{"compound": "LaTiPd2 intermetallic", "space_group": "P4/mmm, no. 123", "system": "constrained to the LaScPd2 lattice", "method": "rev-vdW-DF2", "remark": "doubtful", "mean Fermi velocity ⟨v_F⟩ [10⁵ m/s]": 3.009}
{"compound": "Mg4ZnO5", "space_group": "R-3m", "method": "DFT (r2SCAN)", "static ε_r": 12.0}
{"compound": "Hf2InN", "space_group": "P63/mmc", "method": "PET-MAD-S 1.6 (machine-learned potential)", "mean atomic volume [Å³/atom]": 16.9}
{"compound": "caesium hexafluoroosmate(V) (CsOsF6)", "space_group": "R-3, no. 148", "method": "PBEsol+SOC", "max. atomic spin moment m_s [Bohr magnetons]": 2.024, "largest absolute orbital contribution to an atom's magnetic moment [Bohr magnetons]": 0.146}
{"compound": "Ba4Sn2SeS7", "space_group": "P1", "method": "DFT (PBEsol)", "remark": "without LO-TO splitting", "ω_max(Γ) [1/cm]": 360}
{"compound": "Fe2RuIn3 intermetallic", "space_group": "P4/mmm, no. 123", "method": "SevenNet-l3i5 (machine-learned potential)", "remark": "without LO-TO splitting", "ω_max(Γ) [1/cm]": 201}
{"compound": "Cs2SCl4IBr", "space_group": "I4mm", "method": "DFT (PBEsol)", "mean atomic volume [Å³/atom]": 31.3}
{"compound": "Mo2InC (molybdenum indium carbide)", "space_group": "P-6m2, no. 187", "method": "BLYP", "formation energy per atom [eV/atom]": 0.15}
{"compound": "ScZrGa4", "space_group": "F-43m", "method": "r²SCAN+SOC", "formation energy per atom [eV/atom]": -0.55}
{"compound": "Ti6Sn2O (titanium tin oxide)", "space_group": "Fm-3m, no. 225", "method": "DFT-LDA", "density of states within about 0.2 eV of the Fermi energy [states/eV per atom]": 1.310}
{"compound": "zinc fluorotitanate (ZnTiF6)", "space_group": "R-3, no. 148", "method": "hybrid DFT (HSE06)", "theoretical E_gap [eV]": 6.85}
{"compound": "MgPbSn4Se3S3", "space_group": "P2/m, no. 10", "method": "DFT (PBEsol)", "remark": "doubtful: the cell and its end members may not have kept one structure", "excess enthalpy over a mechanical mixture of P2/m MgPbSn4Se6 and P2/m MgPbSn4S6 [meV atom⁻¹]": 9.730}
{"compound": "SnZrCl6 (tin zirconium chloride)", "space_group": "R-3, no. 148", "method": "r²SCAN+D3(BJ)", "mean atomic volume [Å³/atom]": 27.2}
{"compound": "Nb2W2CN3", "space_group": "Pm, no. 6", "method": "DFT (PBEsol)", "formation energy per atom [eV/atom]": -0.80}
{"compound": "ordered Al0.5In1.5SSe2", "space_group": "Cm, no. 8", "system": "constrained to the AlGa3S2Se4 lattice", "method": "hybrid DFT (HSE06)", "⟨d⟩ from the In site to its 4 NNs [Å]": 2.535}
{"compound": "PtAg intermetallic", "space_group": "P-3m1, no. 164", "method": "optPBE-vdW", "formation energy per atom [eV/atom]": 0.00}
{"compound": "AuNiO2", "space_group": "P63/mmc", "method": "PBEsol+SOC", "theoretical E_gap [eV]": 0.00}
{"compound": "anticotunnite dilithium oxide", "system": "under uniaxial strain of -0.8% in the [100] direction", "measured": "unstrained Li2O (Fm-3m): band gap 8.0 eV (single crystal)", "method": "DFT-LDA", "theoretical E_gap [eV]": 5.89}
{"compound": "BaPt4Cd intermetallic", "space_group": "F-43m, no. 216", "method": "hybrid DFT (HSE06)", "remark": "without LO-TO splitting", "ω_max(Γ) [1/cm]": 198}
{"compound": "ordered Hf0.5Ti0.5Si2C3", "space_group": "Cm, no. 8", "method": "PBEsol+DMFT", "largest long-lived d-shell local moment in the paramagnetic state [Bohr magnetons]": 0.000, "largest instantaneous d-shell magnetic moment [Bohr magnetons]": 1.427}
{"compound": "ordered EuCo2As0.5P1.5", "space_group": "Amm2, no. 38", "method": "DFT (PBEsol)", "K_0 [GPa]": 108}
{"compound": "AlB2P2Sb", "space_group": "P3m1", "method": "DFT (PBEsol)", "frequency of the lowest Γ-point optical mode (negative values denote imaginary frequencies) [1/cm]": 92.98}
{"compound": "Pb2HgSTe2", "space_group": "Imm2, no. 44", "method": "DFT-LDA", "remark": "without LO-TO splitting", "ω_max(Γ) [1/cm]": 156}
{"compound": "ZrIrPtAu intermetallic", "space_group": "Pmmm, no. 47", "method": "hybrid DFT (HSE06)", "density of states within about 0.2 eV of the Fermi energy [states/eV per atom]": 0.092, "G_VRH [GPa]": 108.4, "Young's modulus E in the Hill approximation [GPa]": 281.5, "Poisson's ratio (Voigt–Reuss–Hill average)": 0.299, "speed of sound (longitudinal, polycrystalline) [km s⁻¹]": 4.691, "shear sound speed (polycrystalline) [km s⁻¹]": 2.513}
{"compound": "LuSbCl6", "space_group": "C2", "method": "HSE06+BSE", "remark": "doubtful", "binding energy E_bind of the lowest momentum-direct exciton [eV]": 1.064, "energy of the lowest optically active exciton [eV]": 3.451, "refractive index n at 589 nm with electron-hole interaction": 2.138}
{"compound": "In2NSb", "space_group": "Pmc2_1, no. 26", "method": "WC", "formation energy per atom [eV/atom]": 0.09}
{"compound": "CaSc2B2O7", "space_group": "R32, no. 155", "system": "at a pressure of 2 GPa", "method": "TPSS", "theoretical E_g^dir [eV]": 5.188}
{"compound": "Ba2ScAgO4 (barium scandium silver oxide)", "space_group": "P4/mmm, no. 123", "method": "MACE-MPA-0+D3(BJ) (machine-learned potential)", "remark": "without LO-TO splitting", "ω_max(Γ) [1/cm]": 561}
{"compound": "K2AgSbO4", "space_group": "I-4, no. 82", "system": "(001)-plane biaxial strain: +1%", "method": "DFT-LDA", "mean atomic volume [Å³/atom]": 17.2}
{"compound": "RbCdClBr2", "space_group": "P2_1/m, no. 11", "system": "(001)-plane biaxial strain: -0.75%", "method": "DFT (PBEsol)", "frequency of the lowest Γ-point optical mode (negative values denote imaginary frequencies) [1/cm]": 38.00, "relative permittivity ε_r (electronic contribution, averaged over directions)": 3.372, "long-wavelength index of refraction (isotropic average)": 1.836}
{"compound": "Co4AgRuAl4 intermetallic", "space_group": "P2/m, no. 10", "method": "DFT (PBEsol)", "mean atomic volume [Å³/atom]": 12.9}
{"compound": "cesium bromodichloride (CsBrCl2)", "space_group": "P6_3/mmc, no. 194", "method": "LDA (VWN)", "theoretical E_gap [eV]": 2.41}